First-principles data

## NH3-aided aqueous reaction of water with the SiGe model cluster SiH(GeH3)(OH)-GeH3 that breaks the Si–Ge bond, associative pathway, 3 additional explicit waters, etchant concentration 1 mol/L
ωB97M-V/SMD//B3LYP-D4 results
remark: this method missed its lab check; the change with temperature is unreliable; ωB97M-V's barriers for Ge and SiGe are far above those from measured etch rates
ΔG‡(80 °C, largest rise from reactants or any earlier minimum): 60.7 kJ mol⁻¹
log10 of the per-bond transition state theory rate in s⁻¹ at 80 °C in 1 M etchant: 3.9

## wet-etch cleavage of the Ge–O bond of Ge(GeH3)3–OGeH3 (Ge native-oxide cluster model) by H3PO4(aq), associative pathway, 3 additional explicit waters, etchant concentration 1 mol/L
ωB97M-V/SMD//B3LYP-D4 results
remark: this method missed its lab check; the change with temperature is unreliable
ΔG‡(80 °C, largest rise from reactants or any earlier minimum): 63.0 kJ mol⁻¹
log10 of the per-bond transition state theory rate in s⁻¹ at 80 °C in 1 M etchant: 3.5
ΔG‡(160 °C, largest rise from reactants or any earlier minimum): 78.7 kJ mol⁻¹
log10 of the per-bond transition state theory rate in s⁻¹ at 160 °C in 1 M etchant: 3.5

## aqueous OH⁻ attack on the Si-H bond of Si(SiH3)2F-H, a cluster model of silicon, in the presence of N(CH3)4⁺, explicit solvation by 3 extra waters, 1 molar etchant in preassociated form, associative channel
ωB97M-V/SMD//B3LYP-D4 results
remark: this method missed its lab check; the change with temperature is unreliable
ΔG‡(80 °C, largest rise from reactants or any earlier minimum): 53.8 kJ mol⁻¹
log10 of the Eyring rate constant per bond (s⁻¹) at 80 °C and 1 M preassociated etchant: 4.9

## HF2⁻ attack on Si(SiH3)3–Br (molecular model of silicon after a halogen etch) in water with rupture of the Si–Br bond, no added explicit water, 1 mol L⁻¹ etchant, associative reaction path
ωB97M-V/SMD//B3LYP-D4 results
remark: this method missed its lab check; the change with temperature is unreliable; rough, as its top isn't a saddle; with so few waters the barrier may be far off
ΔG‡(80 °C, largest rise from reactants or any earlier minimum): 28.3 kJ mol⁻¹
log10 of the per-bond transition state theory rate in s⁻¹ at 80 °C in 1 M etchant: 8.7

## the aqueous oxidation of the Al-Sb bond of AlCl2(H2O)-SbH2 (a cluster model of AlSb) by H2O2, 3 further explicit waters, etchant at 1 mol/L, multistep oxidation
ωB97M-V/SMD//B3LYP-D4 results
remark: this method missed its lab check; the change with temperature is unreliable; the metal has fewer neighbors than in many solids, so may react far more easily than its film; the metal may hold too few waters; ωB97M-V's barriers on metals are below measured ones
ΔG‡(80 °C, largest rise from reactants or any earlier minimum): 55.1 kJ mol⁻¹
log10 of the per-bond transition state theory rate in s⁻¹ at 80 °C in 1 M etchant: 4.7

## SiF-Si + NH2O⁻ reaction in water (Si–Si cleavage, (111)-like corner of the H-capped Si10 cage), associative pathway, 3 additional explicit waters, etchant concentration 1 mol/L
ωB97M-V/SMD//B3LYP-D4 results
remark: this method missed its lab check; the change with temperature is unreliable
ΔG‡(80 °C, largest rise from reactants or any earlier minimum): 45.1 kJ mol⁻¹
log10 of the per-bond transition state theory rate in s⁻¹ at 80 °C in 1 M etchant: 6.2

## the aqueous cleavage of the Ga-N bond of GaCl2(H2O)-NH2 (a cluster model of GaN) by HCl, 3 further explicit waters, etchant at 1 mol/L, its parts already together, a path on which the metal first binds the new group
ωB97M-V/SMD//B3LYP-D4 results
remark: this method missed its lab check; the change with temperature is unreliable; the metal has fewer neighbors than in many solids, so may react far more easily than its film; the metal may hold too few waters; ωB97M-V's barriers on metals are below measured ones
ΔG‡(80 °C, largest rise from reactants or any earlier minimum): 41.4 kJ mol⁻¹
log10 of the Eyring rate constant per bond (s⁻¹) at 80 °C and 1 M preassociated etchant: 6.7

## the aqueous cleavage of the Si-O bond of SiF3-OSiH3 (a cluster model of SiO2) by HF, no further explicit waters, etchant at 1 mol/L, associative path
ωB97M-V/SMD//B3LYP-D4 results
remark: this method missed its lab check; the change with temperature is unreliable
ΔG‡(80 °C, largest rise from reactants or any earlier minimum): 108.6 kJ mol⁻¹
log10 of the per-bond transition state theory rate in s⁻¹ at 80 °C in 1 M etchant: -3.2